Ti substituting for Mg (TiMg) (site 2 of 2) in β-magnesium molybdate (1 in 4) was studied in DFT (r2SCAN), where its substitutional energy equals 0.5 eV.

Within r2SCAN+D3(BJ), Bi substituting for S (site 3 of 4) in HfZr2TaS8 (C2/m) (1 in 16) is found to have a substitutional energy of 3.4 eV.

Cd substituting for Si (CdSi) in orthorhombic platinum silicide (1 in 16) was studied in DFT (PBEsol), where its substitutional energy equals 0.5 eV.

S substituting for As (SAs) (site 2 of 3) in monoclinic Al₃In₄P₄As₃ (Cm) (1 in 9) was studied in SevenNet-0 (machine-learned potential), where its substitutional energy equals -0.7 eV.

Within PET-MAD-S 1.6 (machine-learned potential), Pb substituting for Al (site 2 of 2) in InGaAlSb3 (Pm) (1 in 4) is found to have a substitutional energy of 0.9 eV.

O substituting for N (ON) in rhombohedral AlGa₃N₃P (R3m) (1 in 12) was studied in DFT (r2SCAN) (remark: doubtful), where its substitutional energy equals -2.4 eV.

O substituting for N (ON) in cubic ZnCa₃N (Pm3̄m) (1 in 8) was studied in vdW-DF (remark: doubtful: it includes the strain energy of another functional's geometry), where its substitutional energy equals -3.5 eV.

Li substituting for Na (LiNa) (next to 4 F and 2 H) in cubic Na₄HF₃ (Pm3̄m) (1 in 16) was studied in r2SCAN+D3(BJ)-ATM, where its substitutional energy equals -0.1 eV.

Ta substituting for Zr in SrZrO3 (Pnma) (1 in 8) was studied in DFT (PBEsol), where its substitutional energy equals 2.3 eV.

Vanadium substituting for Zr (site 2 of 2) in triclinic Zr₃Lu₄O₁₂ (P1̄) (1 in 6) was studied in r2SCAN+rVV10 (remark: doubtful: it includes the strain energy of another functional's geometry), where its substitutional energy equals 3.9 eV.

Lu substituting for Ba (LuBa) (7-fold site) in β-K2SO4-type barium orthosilicate (1 in 8) was studied in DFT (PBEsol), where its substitutional energy equals 1.8 eV.

Within hybrid DFT (HSE06), Y substituting for Sc (YSc) in orthorhombic CuScCaS₃ (Cmcm) (1 in 6) is found to have a substitutional energy of -0.5 eV.